Simulation summary

## Rh2RuYC (space group Cmmm, orthorhombic), Ag on the Rh site, substitution level 1/12
r2SCAN results
substitution energy: 1.62 eV

## Zn3Zr3N (space group Fd-3m, cubic), Ga on the Zn site (12-fold site), substitution level 1/12
rVV10 results
remark: doubtful: it includes the strain energy of another functional's geometry
substitution energy: -0.35 eV

## Pt2Zn3Sn2 (space group P63/mmc), Mg substituting for Sn, 1 in 12
r²SCAN+rVV10 results
substitution energy: -0.33 eV

## Pd20Te7 (space group R-3), Ag substituting for Pd (site 3 of 4), 1 in 20
HSE06 results
substitution energy: 0.56 eV